{"formula": "trimethylsilylated α-cristobalite SiO2(101) (2.4 OSiMe3/nm², 2.4 OH/nm²)", "case": "C atom (in a molecule with no bond to the surface; bonded to H and 2 C; one of 5 alike) of intact adsorbed aniline, coverage 0.61 per nm²", "xc": "r2SCAN on r2SCAN+rVV10 geometries", "remark": "one of several forms of this termination", "C Bader charge (ground state) [e]": 0.04, "Bader charge of C with the core hole (hole charge included) [e]": -1.26, "Bader electrons gained by the adsorbate upon core-hole creation (overestimates the charge transfer)": 0.09, "spread of the C 1s initial-state shifts across like atoms (highest minus lowest) [eV]": 0.22}